Computed values

[HSE06@PBE] Al3GaN4(010) slab in Cm, 4.7 Å slab: electron affinity = 3.22 eV